DFT results

compound, symmetry, functional, result
RuIr3Cu2B3, Amm2, DFT (r2SCAN), site moments (Ru) 0.09 μB
LiPaI4, C2/m, r²SCAN+rVV10, site moments (Pa) 1.57 μB
LiPuHfS4, Imma, DFT (r2SCAN), site moments (Pu) 4.68 μB; site moments (Hf) 0.03 μB
Ti4MnCo5, P4/mmm, DFT (r2SCAN), site moments (Mn) 3.55 μB